Zn2SnO4 (zinc orthostannate) (space group P4122), Ca at the Sn position (Ca_Sn) by DD-RSH-CAM (remark: a charge may not be stable) -> ZPL (h⁺ capture at q = 0) 2.40 eV, Franck–Condon shift for hole capture at charge 0 1.76 eV, ⟨ħω⟩ (h⁺ capture, initial q = 0) 71 meV, Huang–Rhys factor S (lower bound, hole capture, q = 0) 24.8, classical barrier ΔEb for non-radiative hole capture in the 0 charge state 0.06 eV
amorphous mixed oxide of indium, gallium and zinc in the atomic proportions 1:3:6, Zn atom (bonded to 4 O; 3.86 Å from the defect) at an O vacancy holding one H (charge -1; as H on metal; the missing O was bonded to 2 Ga and 1 Zn; nearest metals Ga at 1.8 Å, Zn at 2.0 Å, Ga at 2.4 Å, Zn at 2.5 Å and Zn at 3.1 Å) by HSE06 on r²SCAN geometries (remark: such values missed their lab check; a learned potential made the glass; it may ionize in a larger cell; metals trap two of the electrons, and in HSE06 such forms are almost never as stable as charge +1) -> ⁶⁷Zn quadrupolar coupling constant C_Q 28.1 MHz
the reaction CH3C(CH)NCHC* → CH3C(CH)N* + CHC* on Si-terminated CoSi2(111) by r²SCAN+rVV10//rev-vdW-DF2 (remark: not checked against measurements) -> energy of reaction with all species adsorbed separately 0.05 eV
amorphous mixed oxide of indium, gallium and zinc in the atomic proportions 1:3:2, Zn atom (bonded to 3 O; to 5 O without the defect; 2.36 Å from the defect) at an O vacancy holding two H (charge +2; as one H on metal and a hydroxyl; the missing O was bonded to 1 Ga and 3 Zn; nearest metals Ga at 1.7 Å, Zn at 2.1 Å, Zn at 2.2 Å, Zn at 2.7 Å and Ga at 3.0 Å) by r2SCAN meta-GGA (remark: not checked against measurements; a learned potential made the glass; includes a lasting rearrangement of the glass; without the cell's charged background, about 0.2 eV higher per unit of positive charge; with the core hole its sign may differ) -> initial-state Zn 1s core-level shift (CLS) from the mean Zn binding energy in the defect-free film 0.95 eV, change in the atom's initial-state Zn 1s binding energy on introducing the defect 1.11 eV
Pca2₁ Hf0.5Zr0.5O2 with 6.25% Ge on the cation sites, (111) film, 0% biaxial strain, Hf15Zr15Ge2O64 SQS cell, single domain, axis 1 = long axis, axis 3 ∥ P (fluorite reference) by DFT-LDA (remark: not checked against measurements) -> stiffness tensor element c11 360 GPa, stiffness tensor element c22 391 GPa, stiffness tensor element c33 389 GPa, stiffness tensor element c23 138 GPa, stiffness tensor element c13 118 GPa, stiffness tensor element c12 145 GPa
gas-phase dissociative ionization e⁻ + Te(NH2)(NEtMe) → Te(NEtMe) + NH2⁺ + 2 e⁻ by CCSD(T)//ωB97X-D3(BJ) (remark: not checked against measurements) -> thermodynamic energy threshold E_thr at 0 K 13.35 eV
bare Cu(111) versus amorphous SiO2 with 4.1 OH per nm², initial uptake of (cyclopentadienyl)tris(dimethylamido)hafnium after the inhibitor hexafluoroacetylacetone (enol) (100 Pa; a full layer wherever it stays), precursor at 10 Pa by transition-state theory on r²SCAN+rVV10 (no better than guessing on published processes) (remark: this method missed its lab check on sticking probabilities; first steps on ideal surfaces, not a film's selectivity; one patch of a glass that a learned potential made; the slab has a lower form; this approach missed its lab check on selectivity; uptake on Cu(111) is rough) -> decadic logarithm of the uptake rate ratio r(Cu(111))/r(SiO2) at 150 °C -12.9, decadic logarithm of the uptake rate ratio r(Cu(111))/r(SiO2) at 250 °C -11.7, decadic logarithm of the uptake rate ratio r(Cu(111))/r(SiO2) at 350 °C -10.8
BNi4Y (space group P6/mmm), crystal structure from r2SCAN by LAK -> ballistic conductance per unit area across the (0001) plane 0.628 ×10¹⁵ S/m², ballistic conductance per unit area across the (10-10) plane 0.334 ×10¹⁵ S/m², ballistic conductance per unit area across the (11-20) plane 0.337 ×10¹⁵ S/m², ballistic conductance per unit area across the (10-11) plane 0.482 ×10¹⁵ S/m²
gas-phase reaction HF + Si(O)(OSiH3)2 → SiF(OH)(OSiH3)2, second reactant: a molecular model of a silanone, which is an Si=O; surface modeled: silica by r²SCAN-D4//ωB97X-D3(BJ) (remark: not checked against measurements) -> 298 K reaction enthalpy -340.1 kJ mol⁻¹
perovskite SrHfO3, (001) film at -3% biaxial strain, space group I4/mcm, pseudocubic axes a ≤ b by DFT (PBEsol) (remark: the same calculation in r2SCAN+rVV10 missed its lab check; its symmetry isn't settled; r2SCAN+rVV10 missed a lab check of how strain shifts anatase's soft mode) -> frequency of the a-polarised soft phonon 125 cm⁻¹, polar soft-mode frequency ωSM along b 125 cm⁻¹, soft TO mode frequency for E ∥ c 201 cm⁻¹, fractional soft-mode contribution to ε_ion along a 0.33, relative contribution of the soft mode to the lattice dielectric constant along b 0.33, fractional soft-mode contribution to ε_ion along c 0.93
3C-SiC (space group F-43m), Ba on C's site, charge +4, no free-carrier scattering, 1e20 defects/cm³ by HSE06 (partly with r²SCAN force constants) + T-matrix and Boltzmann transport (remark: the same calculation in r2SCAN missed its lab check on dopants that give free carriers; the defect's scattering is probably a little low; from a small supercell, whose images affect the defect strongly) -> lattice thermal conductivity at room temperature with defect scattering from force-constant changes only 210 W/(m·K)
LuGe2 (space group Cmcm), r2SCAN structure, axes c < a < b by r2SCAN meta-GGA -> ρ₀λ product along a (constant mean free path approximation) 12.2 ×10⁻¹⁶ Ω m², (ρ₀λ)_b, constant mean free path 22.9 ×10⁻¹⁶ Ω m², (ρ₀λ)_c, constant mean free path 9.45 ×10⁻¹⁶ Ω m², ratio λ/⟨σ⟩ of mean free path to direction-averaged conductivity (constant λ) 13.0 ×10⁻¹⁶ Ω m²